First-principles data

beta-trisilicon tetranitride (space group P6$_{3}$/m, No. 176), Si$_\text{N}$-Al$_\text{Si}$, 3-coordinate N site, mean N–Si bond length 1.74 Å, spin-only moments 0 μB (charge 0) and 1 μB (charge -1), charge 0 in a higher-lying local minimum by HISS (remark: one charge is never the lowest (negative U); the pair isn't bound at some charges; this method missed its lab check) → (0/1-) thermodynamic transition level above the valence band edge 3.44 eV, (0/1-) thermodynamic transition level below the conduction band edge 3.18 eV
4H-carborundum, Ga$_\text{Si}$-Cl$_\text{C}$, most stable configuration of each charge state by HSE (remark: its two charges lie on unlike sites or axes; not checked against measurements) → (2+/1+) thermodynamic transition level above the valence band edge 2.17 eV, pressure coefficient of the energy separation from the VBM up to the (+2/+1) level 8 meV/GPa, pressure derivative of the (+2/+1) level depth below the conduction-band minimum -5 meV/GPa
diamond cubic elemental silicon, Si$_\text{i}$-As$_\text{Si}$, spin-polarized, total moment 1 μB at charge state 0 and 0 μB at charge state -1 by DD-r²SCAN (remark: it has rearranged away from the named sites) → (0/1-) thermodynamic transition level above the valence band edge 0.76 eV, (0/1-) thermodynamic transition level below the conduction band edge 0.39 eV
amorphous Ta$_{2}$O$_{5}$ with one added Rh atom, ensemble mean over amorphous models, lowest-energy site in each by DD-PBE0 on r²SCAN geometries (remark: not checked against measurements; a learned potential made the glass) → (3+/2+) thermodynamic transition level above the valence band edge 2.70 eV, (2+/1+) thermodynamic transition level above the valence band edge 3.11 eV, (1+/1-) thermodynamic transition level above the valence band edge 3.87 eV
an extra Ru atom in amorphous ZrSiO4, mean over cells' lowest sites by HSE06 on r²SCAN geometries (remark: not checked against measurements; a learned potential made the glass) → (4+/3+) thermodynamic transition level above the valence band edge 1.33 eV, (3+/2+) thermodynamic transition level above the valence band edge 2.25 eV, (2+/1+) thermodynamic transition level above the valence band edge 3.03 eV, (1+/0) thermodynamic transition level above the valence band edge 3.71 eV, (0/1-) thermodynamic transition level above the valence band edge 4.44 eV
2H-molybdenum(IV) selenide (space group P6$_{3}$/mmc, No. 194), Bi$_\text{Mo}$ by HSE (remark: not converged with the cell's size; spin-orbit coupling matters here, and is left out; this method missed its lab check) → (0/1-) thermodynamic transition level above the valence band edge 0.49 eV, (0/1-) thermodynamic transition level below the conduction band edge 0.92 eV
ZrSiO4 (space group I41/amd), Sr on Zr's site by DD-RSH-CAM (remark: a charge may not be stable) → (0/1-) thermodynamic transition level above the valence band edge 1.84 eV, (0/1-) thermodynamic transition level below the conduction band edge 6.16 eV, (1-/2-) thermodynamic transition level above the valence band edge 1.90 eV, (1-/2-) thermodynamic transition level below the conduction band edge 6.10 eV
BiSbTe$_{3}$ (space group P2/m, No. 10), Pb$_\text{Sb}$, atomically ordered alloy by HSE06 + a hydrogenic model with r²SCAN's band mass (remark: an unsure finite-size correction; spin-orbit coupling matters here, and is left out; this method missed its lab check) → (0/1-) thermodynamic transition level above the valence band edge 0.00 eV, (0/1-) thermodynamic transition level below the conduction band edge 0.63 eV
monoclinic hafnium(IV) oxide (space group P2$_{1}$/c, No. 14), Sr$_\text{Hf}$-Ba$_\text{Hf}$, most stable configuration of each charge state by DD-r²SCAN (remark: the pair may not be bound; its two charges lie on unlike sites or axes; not checked against measurements) → (2-/4-) thermodynamic transition level above the valence band edge 2.55 eV, pressure coefficient of the energy separation from the VBM up to the (-2/-4) level -29 meV/GPa, pressure derivative of the (-2/-4) level depth below the conduction-band minimum 37 meV/GPa
ordered Mg$_{0.5}$Zn$_{0.5}$Se (space group P-4m2, No. 115), Ta$_\text{i}$, atomically ordered alloy by r²SCAN+rVV10 with HSE06 band edges (remark: a lower state may be missing; spin-orbit coupling matters here, and is left out; less sure for a partly filled d or f shell; an unsure finite-size correction; the host's gap may be too narrow) → (3+/2+) thermodynamic transition level above the valence band edge 0.59 eV, (3+/2+) thermodynamic transition level below the conduction band edge 2.35 eV
wurtzite gallium mononitride (space group P6$_{3}$mc, No. 186), Mn$_\text{Ga}$-Ge$_\text{Ga}$, most stable configuration of each charge state by r²SCAN (remark: the pair may not be bound; not checked against measurements) → (2+/1+) thermodynamic transition level above the valence band edge 0.41 eV, pressure coefficient of the energy separation from the VBM up to the (+2/+1) level 4 meV/GPa, pressure derivative of the (+2/+1) level depth below the conduction-band minimum 32 meV/GPa
ordered Ga$_{0.5}$Al$_{0.5}$Sb (space group P-4m2, No. 115), Si$_\text{Al}$, atomically ordered alloy by HSE06 + a hydrogenic model with r²SCAN's band mass (remark: spin-orbit coupling matters here, and is left out; not converged with the cell's size; this method missed its lab check) → (1+/0) thermodynamic transition level above the valence band edge 1.08 eV, (1+/0) thermodynamic transition level below the conduction band edge 0.01 eV
Zn adatom on free-standing monolayer 2H-WSe$_{2}$ by r²SCAN+rVV10 (remark: such values missed their lab check) → (1+/0) thermodynamic transition level above the valence band edge -0.30 eV, (1+/0) thermodynamic transition level below the conduction band edge 2.00 eV, ε(+1/0) vs. vacuum -5.65 eV
ordered Mg$_{0.125}$Zn$_{0.875}$Se (space group F-43m, No. 216), Si$_\text{Se}$, site 16e of an ordered alloy, 4 Zn neighbours, ⟨d⟩ = 2.47 Å by DD-RSH-CAM → (4+/2+) thermodynamic transition level above the valence band edge 0.73 eV, (4+/2+) thermodynamic transition level below the conduction band edge 2.47 eV, (2+/0) thermodynamic transition level above the valence band edge 1.11 eV, (2+/0) thermodynamic transition level below the conduction band edge 2.09 eV, (0/1-) thermodynamic transition level above the valence band edge 1.65 eV, (0/1-) thermodynamic transition level below the conduction band edge 1.55 eV
alpha-quartz GeO2 (space group P3121), Pt on Ge's site by DD-RSH-CAM (remark: spin-orbit coupling matters here, and is left out; less sure for a partly filled d or f shell; the host's gap may be too wide) → (2-/4-) thermodynamic transition level above the valence band edge 7.93 eV, (2-/4-) thermodynamic transition level below the conduction band edge 0.45 eV
monoclinic zirconium(IV) oxide (space group P2$_{1}$/c, No. 14), Se$_\text{O}$, O site with 3 Zr ligands, mean bond length 2.09 Å, net spin moment 1 μB when the charge is +3 and 0 μB when it is +2 by HISS (remark: it has rearranged away from the named sites; one charge is never the lowest (negative U); this method missed its lab check) → (3+/2+) thermodynamic transition level above the valence band edge 1.80 eV, (3+/2+) thermodynamic transition level below the conduction band edge 4.33 eV
diamond (carbon), Vac$_\text{C}$-Be$_\text{C}$, spin-polarized, total moment 1 μB at charge state +1 and 0 μB at charge state 0 by DD-r²SCAN → (1+/0) thermodynamic transition level above the valence band edge 0.12 eV, (1+/0) thermodynamic transition level below the conduction band edge 5.46 eV
beta-gallium sesquioxide (space group C2/m, No. 12), Vac$_\text{Ga}$-S$_\text{O}$, 4 O around the Ga site (mean 1.84 Å) and 3 Ga around the O site (mean 1.91 Å), M = 0 μ_B for charge -1, 1 μ_B for charge -2, charge -1 in its metastable form by r²SCAN (remark: the same atoms are lower as another defect; one charge is never the lowest (negative U); this method missed its lab check) → (1-/2-) thermodynamic transition level above the valence band edge 1.61 eV, (1-/2-) thermodynamic transition level below the conduction band edge 1.41 eV
sphalerite zinc monoselenide, Ag$_\text{Zn}$, spin-polarized, total moment 1 μB at charge state 0 and 0 μB at charge state -1 by r²SCAN (remark: this method missed its lab check) → (0/1-) thermodynamic transition level above the valence band edge 0.28 eV, (0/1-) thermodynamic transition level below the conduction band edge 1.59 eV; vs experiment: ZnSe (F-43m): defect level above the valence band = 430 meV (for Ag, acceptor), defect level above the valence band = 431 meV (for Ag, acceptor, approximate value, unstrained ZnSe)
ordered Ga$_{0.875}$Al$_{0.125}$As (space group F-43m, No. 216), Li$_\text{Al}$, atomically ordered alloy by DD-RSH-CAM (remark: spin-orbit coupling matters here, and is left out; may be too deep) → (1-/2-) thermodynamic transition level above the valence band edge 0.42 eV, (1-/2-) thermodynamic transition level below the conduction band edge 1.29 eV
ordered In$_{0.5}$Al$_{0.5}$P (space group P-4m2, No. 115), Mg$_\text{Al}$ by r²SCAN with HSE06 band edges (remark: may be too deep; only probably shallow; this method missed its lab check) → (0/1-) thermodynamic transition level above the valence band edge 0.07 eV, (0/1-) thermodynamic transition level below the conduction band edge 2.20 eV
anatase titanium(IV) oxide, Ge$_\text{Ti}$, spin-polarized, total moment 1 μB at charge state +1 and 0 μB at charge state 0 by DD-r²SCAN (remark: the host itself traps this carrier about as well) → (1+/0) thermodynamic transition level above the valence band edge 0.83 eV, (1+/0) thermodynamic transition level below the conduction band edge 3.14 eV
sellaite (magnesium difluoride), Ir$_\text{Mg}$ by HSE (remark: spin-orbit coupling matters here, and is left out; less sure for a partly filled d or f shell; a charge may not be stable; the host's gap may be too narrow) → (2-/3-) thermodynamic transition level above the valence band edge 9.39 eV, (2-/3-) thermodynamic transition level below the conduction band edge 0.08 eV
ScAl7N8 (space group Cm), Br on N's site, an ordered alloy, on the 2a site with 4 Al neighbours at a mean 1.94 Å by DD-RSH-CAM (remark: not converged with the cell's size; a charge may not be stable) → (0/1-) thermodynamic transition level above the valence band edge 5.93 eV, (0/1-) thermodynamic transition level below the conduction band edge 0.07 eV